First-principles data

Compound & System & Method & Remark & Length of the I–Zn bond formed in the reaction, in the product geometry [Å] \\
\hline
(10$\bar{1}$0) surface of fluorinated wurtzite-type ZnO, 11.9 F atoms/nm² & ligand transfer F* + SiI4 → I* + SiFI3, which hands I to a top Zn atom (originally bonded to 4 F and 1 O), 1.34 nm² supercell & r2SCAN+rVV10 & the surface is metastable, as it has a lower form & 2.61 \\